Simulation summary

DFT (r2SCAN) gives CsRbSbF5 (space group Cmcm) a n(Sb 5p) per atom summed over filled states of 1.3, a centroid of the occupied Sb 5p PDOS (E_VBM = 0) of -3.54 eV, a n(F 2p) per atom summed over filled states of 5.7 and a centroid of the occupied F 2p PDOS (E_VBM = 0) of -3.14 eV.

r²SCAN+rVV10 predicts that C14H28Al4B2Br14N4 (space group P-1) has a formation enthalpy of -0.46 eV per atom.